When the reaction O-H* + AlMe3 → O-AlMe2* + CH4 (AlMe3 = trimethylaluminium) at a full inhibitor layer of bis(dimethylamino)dimethylsilane (bound by SiMe2(NMe2)2 + H* → SiC4H12N* + C2H7N; 2.1 per nm²), less one molecule per cell, on non-crystalline SiO2 with 4.1 surface OH groups per square nanometer (1.45 nm² cell) is calculated with r2SCAN+rVV10 (remark: one patch of a glass that a learned potential made; the reference layer relaxed to a lower form; the slab has a lower form), the reacting H-C distance at the transition state is 1.57 Å, the reacting Al-O distance at the transition state is 1.95 Å, the reacting O-H distance at the transition state is 1.13 Å and the reacting Al-C distance at the transition state is 2.09 Å.